Simulation summary

triclinic Mo2N4Na8OS3 (space group P1, #1)
functional: PET-MAD-S 1.6 (machine-learned potential)
GH: 14.46 GPa
E_Hill: 37.71 GPa
maximum zone-centre vibrational frequency of the computational cell: 945.2 cm-1
ν_VRH: 0.304
vL (polycrystal): 4.412 km/s
transverse sound velocity vt of the polycrystalline aggregate: 2.343 km/s

monoclinic Ba2CuFe3Ga10 (space group Cm, #8)
functional: PET-OMat-S (machine-learned potential)
GH: 32.65 GPa
E_Hill: 80.87 GPa
maximum zone-centre vibrational frequency of the computational cell: 311.9 cm-1
energy relative to the composition-weighted average of BaFe2Ga5 and BaCu2Ga5 in their Immm forms: 0.780 meV per atom
ν_VRH: 0.239
vL (polycrystal): 3.838 km/s

orthorhombic AlInTe3 (space group Cmc21, #36)
functional: r2SCAN+D3(BJ)
GH: 11.20 GPa
E_Hill: 29.54 GPa
ν_VRH: 0.318

MgYAg2 (space group P4/mmm)
functional: MACE-MPA-0 (machine-learned potential)
GH: 23.38 GPa
E_Hill: 61.05 GPa
elastic tensor component C11: 74.99 GPa
elastic tensor component C12: 44.47 GPa
elastic tensor component C13: 41.09 GPa
elastic tensor component C33: 68.79 GPa

orthorhombic ordered HfCuSn0.5Si0.5As0.5P0.5 (space group I212121, #24)
functional: SevenNet-0 (machine-learned potential)
GH: 36.45 GPa
E_Hill: 100.2 GPa
maximum zone-centre vibrational frequency of the computational cell: 285.6 cm-1
energy relative to the composition-weighted average of Hf2Cu2SnSiAs2 and Hf2Cu2SnSiP2 in their P-4m2 forms: -0.384 meV per atom
ν_VRH: 0.374
vL (polycrystal): 4.452 km/s

monoclinic AlMo2W3 (space group Cm, #8)
functional: SevenNet-0 (machine-learned potential)
GH: 28.86 GPa
E_Hill: 83.37 GPa
maximum zone-centre vibrational frequency of the computational cell: 286.3 cm-1
energy relative to the composition-weighted average of Mo5Al and W5Al in their C2/m forms: -16.12 meV per atom
ν_VRH: 0.444
vL (polycrystal): 4.632 km/s

rhombohedral Al2HfSc4 (space group R-3m, #166)
functional: PET-OMAD-S (machine-learned potential)
GH: 36.09 GPa
E_Hill: 92.95 GPa
elastic tensor component C11: 137.2 GPa
elastic tensor component C12: 47.94 GPa
elastic tensor component C13: 29.60 GPa
elastic tensor component C33: 168.6 GPa

Ni6Co5Al (space group Immm)
functional: MACE-MPA-0 (machine-learned potential)
GH: 99.34 GPa
E_Hill: 255.4 GPa
maximum zone-centre vibrational frequency of the computational cell: 310.8 cm-1
ν_VRH: 0.286
vL (polycrystal): 6.280 km/s
transverse sound velocity vt of the polycrystalline aggregate: 3.440 km/s

Mg3CdCu6Ga2 (space group P3m1)
functional: SevenNet-l3i5 (machine-learned potential)
GH: 26.30 GPa
E_Hill: 72.17 GPa
maximum zone-centre vibrational frequency of the computational cell: 274.5 cm-1
energy relative to the composition-weighted average of Mg2Cu3Ga and Cd2Cu3Ga in their P63/mmc forms: -5.648 meV per atom
ν_VRH: 0.372
vL (polycrystal): 4.460 km/s

monoclinic Br2PtSe2 (space group C2/m, #12)
functional: rVV10
GH: 16.88 GPa
E_Hill: 43.53 GPa
ν_VRH: 0.289

hexagonal As4Mn7 (space group P-6m2, #187)
functional: PET-OMat-S (machine-learned potential)
GH: 39.60 GPa
E_Hill: 105.7 GPa
elastic tensor component C11: 164.7 GPa
elastic tensor component C12: 86.93 GPa
elastic tensor component C13: 79.42 GPa
elastic tensor component C33: 143.4 GPa

hexagonal As2AuHf6 (space group P-62m, #189)
functional: MACE-MPA-0 (machine-learned potential)
GH: 54.45 GPa
E_Hill: 145.3 GPa
elastic tensor component C11: 208.1 GPa
elastic tensor component C12: 125.1 GPa
elastic tensor component C13: 115.3 GPa
elastic tensor component C33: 188.7 GPa

orthorhombic CdSTe2Zn2 (space group C222, #21)
functional: MACE-MPA-0 (machine-learned potential)
GH: 19.16 GPa
E_Hill: 51.27 GPa
ν_VRH: 0.338

rhombohedral Al3Cu4 (space group R3m, #160)
functional: EAM (force field)
GH: 56.70 GPa
E_Hill: 151.2 GPa
elastic tensor component C11: 241.2 GPa
elastic tensor component C12: 106.6 GPa
elastic tensor component C13: 91.05 GPa
elastic tensor component C33: 301.3 GPa

orthorhombic AsRb2Tl (space group Amm2, #38)
functional: DFT (r2SCAN)
GH: 7.06 GPa
E_Hill: 18.43 GPa
ν_VRH: 0.305
vL (polycrystal): 2.321 km/s
transverse sound velocity vt of the polycrystalline aggregate: 1.230 km/s
Debye characteristic temperature from elastic data: 119.6 K

K2CaBr4 (space group C2/m)
functional: DFT (PBEsol)
GH: 8.24 GPa
E_Hill: 20.75 GPa
ν_VRH: 0.259
vL (polycrystal): 2.829 km/s
transverse sound velocity vt of the polycrystalline aggregate: 1.613 km/s